Calculated properties

When Au_{Mg} in monoclinic Cd₃Mg₂STe₄ in Cm (sublattice concentration 1/6) is calculated with r2SCAN meta-GGA, the energy of substitution is 3.13 eV.

When Ga substituting for Zn (4-fold site) in LaZn3N3 in P63/mmc (1 in 18) is calculated with DFT (PBEsol), the energy of substitution is 0.16 eV.

We ran r2SCAN meta-GGA on C_{N} (site 4 of 6) in trigonal HfMoN₆Zr₄ in P3m1 (sublattice concentration 1/24) and found that its energy of substitution is 1.94 eV.

We ran HSE06 hybrid DFT on P_{N} in orthorhombic C₂CsI₃N₂ in Pmmn (sublattice concentration 1/8) (remark: doubtful: it includes the strain energy of another functional's geometry) and found that its energy of substitution is 1.59 eV.

When Ru_{In} in chalcopyrite AIS in I4̄2d (sublattice concentration 1/8) is calculated with vdW-DF (remark: doubtful: it includes the strain energy of another functional's geometry), the energy of substitution is 2.32 eV.

When Ca_{Cr} in chromium gallium carbide MAX phase in P6₃/mmc (sublattice concentration 1/16) is calculated with DFT (PBEsol) (remark: doubtful), the energy of substitution is 2.06 eV.

We ran r2SCAN+rVV10 on Br substituting for Cl in Ba4As2ClI in P2/m (1 in 4) and found that its energy of substitution is 0.16 eV.

We ran DFT-LDA on As_{Se} (8-fold site) in tetragonal CmSe₂ in P4/nmm (sublattice concentration 1/16) (remark: doubtful: it includes the strain energy of another functional's geometry) and found that its energy of substitution is 0.19 eV.

We ran DFT (PBEsol) on Cu_{Co} in Heusler AlCo₂Ti (sublattice concentration 1/16) and found that its energy of substitution is 0.80 eV.

When Zr_{Lu} in orthorhombic CuLuPbSe₃ in Cmcm (sublattice concentration 1/6) is calculated with HSE06 hybrid DFT (remark: doubtful: it includes the strain energy of another functional's geometry), the energy of substitution is 1.83 eV.

We ran r2SCAN+SOC on Hg substituting for Al (6-fold site) in Ba3Mg2Al7 in R-3m (1 in 28) (remark: doubtful) and found that its energy of substitution is -0.33 eV.

When Sn substituting for Se (site 1 of 4) in 4Hc-TaSe2 in P63mc (1 in 24) is calculated with r2SCAN+D3(BJ), the energy of substitution is 2.30 eV.

We ran DFT (PBEsol) on Li_{Nb} in tetragonal NbRh in P4/mmm (sublattice concentration 1/16) (remark: doubtful) and found that its energy of substitution is 0.83 eV.

We ran MACE-MPA-0 (machine-learned potential) on W_{Cd} in tetragonal cadmium diarsenide in I4₁22 (sublattice concentration 1/8) and found that its energy of substitution is 2.71 eV.

We ran MACE-MPA-0 (machine-learned potential) on Zr_{Nb} in cubic Mo₅Nb₃ in Im3̄m (sublattice concentration 1/12) and found that its energy of substitution is 0.44 eV.

When Sn_{Bi} (9-fold site) in tetragonal Ba₇Bi₃O₂ in I4/mmm (sublattice concentration 1/6) is calculated with PET-MAD-S 1.6 (machine-learned potential), the energy of substitution is 0.89 eV.

When Sc_{Y} in cubic AuMg₂Y in F4̄3m (sublattice concentration 1/8) is calculated with optPBE-vdW, the energy of substitution is 0.14 eV.

When V substituting for Ta in TiTaSn4 in I4/mcm (1 in 4) is calculated with DFT (PBEsol), the energy of substitution is -0.09 eV.

We ran SOGGA on Na_{Ca} in orthorhombic BaCaSe₃Zn in Cmcm (sublattice concentration 1/6) (remark: doubtful: it includes the strain energy of another functional's geometry) and found that its energy of substitution is 3.10 eV.

We ran r2SCAN+D3(BJ)-ATM on P_{S} in tetragonal CaCu₂GeS₄ in I4̄2m (sublattice concentration 1/16) (remark: doubtful: it includes the strain energy of another functional's geometry) and found that its energy of substitution is 1.66 eV.

We ran r2SCAN meta-GGA on Sn_{Te} in rhombohedral tellurium trioxide in R3̄c (sublattice concentration 1/8) (remark: doubtful) and found that its energy of substitution is 1.74 eV.

We ran DFT-LDA on As_{S} (site 1 of 2) in monoclinic CdCu₂GeS₃Te in Cm (sublattice concentration 1/12) (remark: doubtful: it includes the strain energy of another functional's geometry) and found that its energy of substitution is 1.59 eV.

When Mn_{Ti} in rhombohedral Al₅CuTi in R3m (sublattice concentration 1/4) is calculated with MACE-MPA-0 (machine-learned potential), the energy of substitution is -0.16 eV.

We ran PET-OMat-S (machine-learned potential) on Ga_{N} in cubic copper(I) tetracyanoborate in P4̄3m (sublattice concentration 1/16) and found that its energy of substitution is 4.63 eV.